DFT results

Crystal & Space group & Method & Result \\
\hline
Ag₂FeF₆ & P4₂/mnm & r2SCAN+U & Ag 4d orbital occupancy per atom 9.6; EF-referenced center of mass of the occupied Ag 4d partial DOS -1.80 eV; Fe 3d orbital occupancy per atom 5.5; EF-referenced center of mass of the occupied Fe 3d partial DOS -6.64 eV; F 2p orbital occupancy per atom 5.7; EF-referenced center of mass of the occupied F 2p partial DOS -4.05 eV \\
La₂Mg₄RuIr & Amm2 & DFT (r2SCAN) & Ir 5d orbital occupancy per atom 8.5; EF-referenced center of mass of the occupied Ir 5d partial DOS -2.36 eV \\
FeNi₅ & Amm2 & DFT (r2SCAN) & Fe 3d orbital occupancy per atom 6.6; EF-referenced center of mass of the occupied Fe 3d partial DOS -3.33 eV; Ni 3d orbital occupancy per atom 8.8; EF-referenced center of mass of the occupied Ni 3d partial DOS -2.38 eV \\
Ti₃WRh₂ & P4/mmm & DFT (r2SCAN) & Ti 3d orbital occupancy per atom 2.8; EF-referenced center of mass of the occupied Ti 3d partial DOS -2.35 eV; W 5d orbital occupancy per atom 5.2; EF-referenced center of mass of the occupied W 5d partial DOS -2.02 eV; Rh 4d orbital occupancy per atom 8.3; EF-referenced center of mass of the occupied Rh 4d partial DOS -3.46 eV \\
RbLiBiF₆ & P-31c & DFT (r2SCAN) & F 2p orbital occupancy per atom 5.6; occupied F 2p band center relative to the valence band maximum -3.34 eV \\
Fe₂RhPd & P4/mmm & DFT (r2SCAN) & Fe 3d orbital occupancy per atom 6.4; EF-referenced center of mass of the occupied Fe 3d partial DOS -3.68 eV; Rh 4d orbital occupancy per atom 8.4; EF-referenced center of mass of the occupied Rh 4d partial DOS -2.98 eV; Pd 4d orbital occupancy per atom 9.3; EF-referenced center of mass of the occupied Pd 4d partial DOS -3.58 eV \\
Rb₂BeSiSe₄ & Fddd & r2SCAN+rVV10 & Rb 4p orbital occupancy per atom 6.0; occupied Rb 4p band center relative to the valence band maximum -10.82 eV; Si 3p orbital occupancy per atom 2.2; Se 4p orbital occupancy per atom 4.7; occupied Se 4p band center relative to the valence band maximum -2.04 eV \\
Sc₄AlN₃ & P6₃/mmc & DFT (r2SCAN) & Sc 3d orbital occupancy per atom 1.5; EF-referenced center of mass of the occupied Sc 3d partial DOS -3.15 eV; Al 3p orbital occupancy per atom 2.4; EF-referenced center of mass of the occupied Al 3p partial DOS -2.07 eV; N 2p orbital occupancy per atom 4.2; EF-referenced center of mass of the occupied N 2p partial DOS -3.90 eV \\